Within binary-encounter-Bethe (BEB) theory on G0W0 levels//ωB97X-D3(BJ), gaseous AlFCl2 (name: dichlorofluoroaluminium) (remark: not checked against measurements) is found to have a total electron-impact ionization cross section Q_ion(15 eV) of 0.775 Å², a total electron-impact ionization cross section Q_ion(20 eV) of 3.08 Å², a total electron-impact ionization cross section Q_ion(30 eV) of 6.35 Å², a total electron-impact ionization cross section Q_ion(50 eV) of 9.11 Å², a total electron-impact ionization cross section Q_ion(70 eV) of 9.74 Å² and a total electron-impact ionization cross section Q_ion(100 eV) of 9.53 Å².
Within binary-encounter-Bethe (BEB) theory on G0W0 levels//ωB97X-D3(BJ), gaseous CH2FCF3 (name: 1,1,1,2-tetrafluoroethane) (remark: not checked against measurements) is found to have a total electron-impact ionization cross section Q_ion(15 eV) of 0.0676 Å², a total electron-impact ionization cross section Q_ion(20 eV) of 0.957 Å², a total electron-impact ionization cross section Q_ion(30 eV) of 3.51 Å², a total electron-impact ionization cross section Q_ion(50 eV) of 6.48 Å², a total electron-impact ionization cross section Q_ion(70 eV) of 7.76 Å² and a total electron-impact ionization cross section Q_ion(100 eV) of 8.37 Å².
gaseous BO (name: boron monoxide) was studied in binary-encounter-Bethe (BEB) theory on G0W0 levels//ωB97X-D3(BJ) (remark: not checked against measurements), where its total electron-impact ionization cross section Q_ion(15 eV) equals 0.155 Å², its total electron-impact ionization cross section Q_ion(20 eV) equals 0.874 Å², its total electron-impact ionization cross section Q_ion(30 eV) equals 1.92 Å², its total electron-impact ionization cross section Q_ion(50 eV) equals 2.87 Å², its total electron-impact ionization cross section Q_ion(70 eV) equals 3.16 Å² and its total electron-impact ionization cross section Q_ion(100 eV) equals 3.19 Å².